Simulation summary

TiO$_{2}$-ended tetragonal SrTiO$_{3}$(001) after HCl adsorption at 0.8 per nm² on the bare surface, periodic surface cell, 1.21 nm² in area by r2SCAN+rVV10 → back-bond scission count per cell 0
Co(0001) slab, initially bare, with Cl surface coverage of 19.0 atoms per square nanometre, periodic surface cell, 0.63 nm² in area by r2SCAN+rVV10 (remark: a lower structure may exist; a rebuilt layer, which a real surface needn't reach) → back-bond scission count per cell 23
hexagonal La$_{2}$O$_{3}$(0001), initially bare, with 1.7 O per nm² each replaced by 2 Br, periodic surface cell, 1.20 nm² in area by r2SCAN+rVV10 → back-bond scission count per cell 0
initially bare anatase TiO2(001), after adsorbing 0.8 HF per nm², 1.28 nm² cell by r2SCAN+rVV10 (remark: a rebuilt layer, which a real surface needn't reach; the starting surface has a lower form) → back-bond scission count per cell 4